First-principles data

According to the relaxation of a second structure type (r2SCAN), RbPaN2 (space group R-3m) has a computed change of the functional's gap to the chalcopyrite form of -1.55 eV and a change of volume to the chalcopyrite form of 22.9 %. According to the relaxation of a second structure type (r2SCAN+rVV10), SnHgAs2 (space group R-3m) has a computed change of the functional's gap to the chalcopyrite form of 0.00 eV and a change of volume to the chalcopyrite form of 24.2 %.